Calculated properties

1. CsNaTe (P-6m2): PBEsol static dielectric constant 9.8
2. SrCa<sub>2</sub>F<sub>6</sub> (P-31m): r²SCAN static dielectric constant 8.0
3. K<sub>2</sub>H<sub>6</sub>GeO<sub>6</sub> (R-3), on the lattice of K2H6PbO6: r²SCAN static dielectric constant 7.5
4. Sr2MgPbTe4 (P2/m): r²SCAN static dielectric constant 21.7
5. SrCa<sub>3</sub>S<sub>4</sub> (P4/mmm): r²SCAN static dielectric constant 11.4
6. GaAlN<sub>2</sub> (R3m): r²SCAN static dielectric constant 8.9
7. Mg<sub>2</sub>GeO<sub>4</sub> (Imma), at 16 GPa: r²SCAN static dielectric constant 7.3
8. Na3LiSr2O4 (Cm), +2% biaxial strain in the (100) plane, other dimensions held: r²SCAN static dielectric constant 14.6